{"compound": "amorphous HfO2 with 6.7 OH per nm²", "system": "tetrakis(dimethylamido)hafnium adsorbed on a full inhibitor layer of butylamine (bound by BuNH2 + OH* → C4H10N* + H2O; 4.2 per nm²), less one molecule per cell,, 1.19 nm² cell, gas at 10 Pa", "method": "transition-state theory on optB88-vdW//r2SCAN+rVV10", "remark": "not checked against measurements; one patch of a glass that a learned potential made; the adsorbed precursor has a lower state, perhaps behind a barrier; with estimated vibrations", "log₁₀ of the equilibrium fractional surface coverage of the undissociated molecule at 250 °C, reactions excluded": -5.2}
{"compound": "a-In–Ga–Zn–O with cation ratio In:Ga:Zn = 2:1:3", "system": "In atom (bonded to 6 O; 3.34 Å from the defect) at an O vacancy (charge +2; the missing O was bonded to 2 In and 1 Zn; nearest metals Zn at 2.1 Å, In at 2.2 Å, In at 2.3 Å, In at 3.3 Å and Zn at 3.5 Å)", "method": "LAK on r2SCAN geometries", "remark": "such values missed their lab check, which had only other elements; a learned potential made the glass; the sign means little, as η is near 1", "¹¹⁵In C_Q [MHz]": -208}
{"compound": "alpha-beryllium oxide", "system": "P(O) center", "method": "HSE", "minimum P–O interatomic distance in charge state +5 [angstrom]": 1.61, "magnitude of the P displacement from its lattice site for defect charge +5 [angstrom]": 1.36, "minimum P–O interatomic distance in charge state +2 [angstrom]": 1.75, "magnitude of the P displacement from its lattice site for defect charge +2 [angstrom]": 0.41, "minimum P–O interatomic distance in charge state +1 [angstrom]": 1.89, "magnitude of the P displacement from its lattice site for defect charge +1 [angstrom]": 0.30}
{"compound": "gas-phase ion-pair formation e⁻ + ZrF4(py) → ZrF3(py)⁺ + F⁻ + e⁻", "system": "py: pyridine", "method": "B2GP-PLYP-D3(BJ)//ωB97X-D3(BJ)", "remark": "not checked against measurements", "thermochemical threshold at 0 K [eV]": 8.76}
{"compound": "Ga-doped wurtzite Al0.75Sc0.25N with Ga on 8.33% of cation sites", "system": "(0001) thin film under 0% biaxial strain, one quasirandom Al32Sc12Ga4N48 supercell, monodomain state", "method": "r²SCAN", "remark": "not checked against measurements", "elastic constant C11 [GPa]": 327, "elastic constant C12 [GPa]": 145, "elastic constant C13 [GPa]": 125, "elastic constant C33 [GPa]": 257, "elastic constant C44 [GPa]": 103}
{"compound": "Te–Xe pair (neutral atoms, isolated)", "system": "energies in the center-of-mass system, collision at zero impact parameter, lowest state found", "method": "scalar-relativistic Hartree-Fock", "remark": "not checked against measurements", "r_min at 1000 eV [angstrom]": 0.754, "r_min at 3000 eV [angstrom]": 0.538}
{"compound": "amorphous In2O3", "system": "In atom (neighbours O at 2.05, 2.13, 2.16, 2.17 and 2.37 Å; H at 1.93 Å; nearest metal In at 3.03 Å; 1.93 Å from the defect) at interstitial H (charge -1; as H on metal; nearest metals In at 1.9 Å, In at 2.0 Å, In at 2.9 Å, In at 3.0 Å and In at 3.2 Å)", "method": "r²SCAN", "remark": "not checked against measurements; a learned potential made the glass; usually not the lowest form at this charge; without the cell's charged background, about 0.2 eV higher per unit of positive charge; with the core hole its sign may differ", "In 1s XPS binding energy shift (initial-state approximation) referenced to the mean of all In sites in the defect-free film [eV]": -0.43, "initial-state contribution to the In 1s binding energy shift, referenced to the same atom with no defect present [eV]": -0.13}
{"compound": "nitrogen-on-oxygen substitutional defect in amorphous indium-gallium-zinc oxide (In:Ga:Zn molar ratio of 5:1:6)", "system": "at an O site with original Zn–O bonds of 2.02 and 2.03 Å and In–O bonds of 2.17 and 2.19 Å", "method": "DD-PBE0", "remark": "a learned potential made the glass; not checked against measurements, and a related check on crystals missed; one site in one model", "transition level (+/-) below E_c [eV]": 0.68, "transition level (+/-) above E_v [eV]": 2.17}
{"compound": "c-boron arsenide", "system": "Fe(B) center, +1 charge state, excluding phonon scattering by free carriers", "method": "PBEsol (partly with r2SCAN force constants) + T-matrix and Boltzmann transport", "remark": "the same calculation in r2SCAN missed its lab check on dopants that give free carriers; from a small supercell, whose images affect the defect strongly", "defect density required to reduce the lattice thermal conductivity by 10% at 300 K [per cm³]": 6.3e+17, "defect density required to reduce the lattice thermal conductivity by 50% at 300 K [per cm³]": 7e+18}
{"compound": "splitting of Al(CH3)2Br* into Al(CH3)2* and Br* on the Al3Ta(110) facet", "method": "non-spin-polarized r2SCAN+rVV10//rev-vdW-DF2 in VASP", "remark": "the same calculation in rev-vdW-DF2 missed its lab check; these minima needn't be the lowest", "intrinsic forward barrier from the minimum immediately before the transition state [eV]": 0.130, "transition-state energy relative to the local minimum just after it on the reaction path [eV]": 0.062}
{"compound": "diffusion of the Co vacancy along the coincidence interface of Si-terminated CoSi2(111) with Ru(0001)", "system": "7:13 coincidence cell, rotation angle 5.2°, Ru strained by 2% and 2%", "method": "r²SCAN", "remark": "this method missed its lab check; an idealized interface", "migration barrier along [-101] [eV]": 2.20, "migration barrier along [1-21] [eV]": 2.20, "minimum migration barrier over directions, relative to the bulk value [eV]": -0.43, "migration barrier in the easiest direction minus the bulk's, plus the segregation energy [eV]": -0.88}
{"compound": "amorphous Ga-Zn mixed oxide with a molar Ga-to-Zn ratio of 5:1", "system": "O atom (neighbours Ga at 1.83 Å (which has 4 O), Ga at 1.89 Å (3 O), Ga at 1.94 Å (5 O); 2.97 Å from the defect) at an O vacancy (charge +1; the missing O was bonded to 3 Ga; nearest metals Ga at 1.8 Å, Ga at 1.9 Å, Ga at 2.5 Å, Zn at 3.1 Å and Ga at 3.4 Å)", "method": "LAK on r2SCAN geometries", "remark": "a learned potential made the glass; this form is never the stable one in HSE06", "N_s↑ − N_s↓ in the atom's PAW sphere [electrons]": 0.008, "p-projected spin density integrated over the atomic PAW sphere [electrons]": 0.052}
{"compound": "rutile phase of TiO2", "system": "(111) film clamped to the lattice of RhO2, space group C2/m, the ideal rutile cell's axes a ≤ b, single domain at 0 K and fixed strain", "method": "r2SCAN+rVV10 with PBEsol's Born charges and ε∞", "remark": "this method missed its lab check; its symmetry isn't settled; undoped rutile TiO2 comes out much too soft", "Tr(ε_static)/3": 227, "static dielectric constant ε_s normal to the film plane": 279, "static dielectric constant along a": 151, "static ε_r along b": 151, "static dielectric constant along c": 378}
{"compound": "C (carbon)", "space_group": "#227", "system": "Mo(C) center, uncharged, 2 unpaired e⁻", "method": "r²SCAN", "Mo–C distance to the 4 nearest C neighbors [angstrom]": 1.86, "Mo–C bond-stretching stiffness for each of the 4 C atoms closest to Mo [eV/Å²]": 30.7}
{"compound": "the gas-phase ion-pair formation e⁻ + Ru(dmbd)(CO)3 → Ru(dmbd)(CO)2⁻ + CO⁺ + e⁻", "system": "dmbd: 2,3-dimethylbutadiene", "method": "ωB97M-V//ωB97X-D3(BJ)", "remark": "not checked against measurements", "thermochemical threshold at 0 K [eV]": 14.72}
{"compound": "amorphous InGaZnO4 of low density (4.75 g/cm³)", "system": "O atom (bonded to 1 In and 3 Zn; 3.25 Å from the defect) at interstitial H (charge +1; as a hydroxyl; nearest metals In at 2.6 Å, In at 2.6 Å, Zn at 2.8 Å, In at 2.8 Å and Zn at 3.0 Å)", "method": "r²SCAN", "remark": "such values missed their lab check; a learned potential made the glass", "¹⁷O quadrupole coupling C_Q (eQV_zz/h) [MHz]": 1.75, "quadrupolar asymmetry": 0.42}